adsorbate-free W(110), surface W atom (bonded to 10 W, and to P of the adsorbate; level with the adsorbate-free surface's top heavy atom; one of 3 alike) beside reacted PCl3 (split into P (on W) and 3 × Cl (on W)), at a coverage of 0.88/nm² by r2SCAN+rVV10 (remark: other products may be lower) → W-W bond length (min) 2.66 Å, longest W–W bond length 3.32 Å, d(W–P_ads) 2.39 Å